DFT results

| Compound | Symmetry | Case | Method | Calculated electronic band gap [eV] |
|---|---|---|---|---|
| Ti3SiO8 | C2/m | under biaxial strain of +1% in the (001) plane | HSEsol | 2.86 |